{"compound": "rubidium–mercury neutral-atom pair in isolation", "system": "energetically lowest electronic state obtained", "method": "scalar-relativistic r2SCAN", "excitation energy from the lowest to the next electron configuration found at 0.35 Å [eV]": 0.81, "excitation energy from the lowest to the next electron configuration found at 0.4 Å [eV]": 0.56, "excitation energy from the lowest to the next electron configuration found at 0.45 Å [eV]": 0.40, "excitation energy from the lowest to the next electron configuration found at 0.5 Å [eV]": 0.16, "excitation energy from the lowest to the next electron configuration found at 0.6 Å [eV]": 0.65, "excitation energy from the lowest to the next electron configuration found at 0.7 Å [eV]": 0.57}
{"compound": "an isolated pair of neutral As and La atoms", "system": "lowest electronic state found", "method": "scalar-relativistic r2SCAN", "excitation energy from the lowest to the next electron configuration found at 1.2 Å [eV]": 0.38, "excitation energy from the lowest to the next electron configuration found at 1.3 Å [eV]": 0.07, "excitation energy from the lowest to the next electron configuration found at 1.4 Å [eV]": 0.17, "excitation energy from the lowest to the next electron configuration found at 1.5 Å [eV]": 0.05, "excitation energy from the lowest to the next electron configuration found at 1.6 Å [eV]": 0.13, "excitation energy from the lowest to the next electron configuration found at 1.8 Å [eV]": 0.22}
{"compound": "an isolated pair of neutral Ar and Cu atoms", "system": "lowest electronic state found", "method": "scalar-relativistic r2SCAN", "excitation energy from the lowest to the next electron configuration found at 0.25 Å [eV]": 0.75, "excitation energy from the lowest to the next electron configuration found at 0.35 Å [eV]": 0.64, "excitation energy from the lowest to the next electron configuration found at 0.4 Å [eV]": 0.15, "excitation energy from the lowest to the next electron configuration found at 0.6 Å [eV]": 0.02}
{"compound": "zinc–tellurium neutral-atom pair in isolation", "system": "energetically lowest electronic state obtained", "method": "scalar-relativistic r2SCAN", "excitation energy from the lowest to the next electron configuration found at 2.4 Å [eV]": 0.13}
{"compound": "aluminum–iodine neutral-atom pair in isolation", "system": "energetically lowest electronic state obtained", "method": "scalar-relativistic r2SCAN", "excitation energy from the lowest to the next electron configuration found at 1 Å [eV]": 0.64, "excitation energy from the lowest to the next electron configuration found at 1.1 Å [eV]": 0.85}
{"compound": "helium–germanium neutral-atom pair in isolation", "system": "energetically lowest electronic state obtained", "method": "scalar-relativistic r2SCAN", "excitation energy from the lowest to the next electron configuration found at 0.07 Å [eV]": 0.67, "excitation energy from the lowest to the next electron configuration found at 0.1 Å [eV]": 0.64, "excitation energy from the lowest to the next electron configuration found at 0.125 Å [eV]": 0.77, "excitation energy from the lowest to the next electron configuration found at 0.15 Å [eV]": 0.97, "excitation energy from the lowest to the next electron configuration found at 2.2 Å [eV]": 0.67, "excitation energy from the lowest to the next electron configuration found at 2.4 Å [eV]": 0.42}
{"compound": "an isolated pair of neutral Al and Mn atoms", "system": "lowest electronic state found", "method": "scalar-relativistic r2SCAN", "excitation energy from the lowest to the next electron configuration found at 1.2 Å [eV]": 0.33, "excitation energy from the lowest to the next electron configuration found at 1.3 Å [eV]": 0.83, "excitation energy from the lowest to the next electron configuration found at 2 Å [eV]": 0.63, "excitation energy from the lowest to the next electron configuration found at 2.2 Å [eV]": 0.11}
{"compound": "chlorine–potassium neutral-atom pair in isolation", "system": "energetically lowest electronic state obtained", "method": "scalar-relativistic r2SCAN", "excitation energy from the lowest to the next electron configuration found at 1.4 Å [eV]": 0.23, "excitation energy from the lowest to the next electron configuration found at 1.5 Å [eV]": 0.85}
{"compound": "chromium–manganese neutral-atom pair in isolation", "system": "energetically lowest electronic state obtained", "method": "scalar-relativistic r2SCAN", "excitation energy from the lowest to the next electron configuration found at 0.2 Å [eV]": 0.17, "excitation energy from the lowest to the next electron configuration found at 0.4 Å [eV]": 0.45, "excitation energy from the lowest to the next electron configuration found at 0.45 Å [eV]": 0.60, "excitation energy from the lowest to the next electron configuration found at 0.6 Å [eV]": 0.90, "excitation energy from the lowest to the next electron configuration found at 0.7 Å [eV]": 0.48, "excitation energy from the lowest to the next electron configuration found at 0.8 Å [eV]": 0.41}
{"compound": "boron–chlorine neutral-atom pair in isolation", "system": "energetically lowest electronic state obtained", "method": "scalar-relativistic r2SCAN", "excitation energy from the lowest to the next electron configuration found at 0.07 Å [eV]": 0.26, "excitation energy from the lowest to the next electron configuration found at 0.1 Å [eV]": 0.54, "excitation energy from the lowest to the next electron configuration found at 0.125 Å [eV]": 0.66, "excitation energy from the lowest to the next electron configuration found at 0.15 Å [eV]": 0.62, "excitation energy from the lowest to the next electron configuration found at 0.2 Å [eV]": 0.19, "excitation energy from the lowest to the next electron configuration found at 0.8 Å [eV]": 0.66}
{"compound": "system of two uncharged W atoms in free space", "system": "energetically lowest electronic state obtained", "method": "scalar-relativistic r2SCAN", "excitation energy from the lowest to the next electron configuration found at 1.6 Å [eV]": 0.84, "excitation energy from the lowest to the next electron configuration found at 2 Å [eV]": 0.54}
{"compound": "nitrogen–mercury neutral-atom pair in isolation", "system": "energetically lowest electronic state obtained", "method": "scalar-relativistic r2SCAN", "excitation energy from the lowest to the next electron configuration found at 0.5 Å [eV]": 0.49, "excitation energy from the lowest to the next electron configuration found at 1.6 Å [eV]": 0.61, "excitation energy from the lowest to the next electron configuration found at 1.8 Å [eV]": 0.20, "excitation energy from the lowest to the next electron configuration found at 2 Å [eV]": 0.86}